Simulation summary

r2SCAN+rVV10 gives a Ta7NbW4(001) slab [Immm] a surface formation energy of 3.11 J m⁻². PBEsol predicts that MgGa2Al [Pnma] has a modulus of rigidity of 19 GPa and an elastic modulus (E) of 51 GPa. r2SCAN predicts that a Mn5Si(001) slab [C2/m] has a surface formation energy of 1.87 J m⁻². r2SCAN predicts that the (111) surface of alpha-Ta5Si3 [I4/mcm] has a work function φ of 4.33 eV.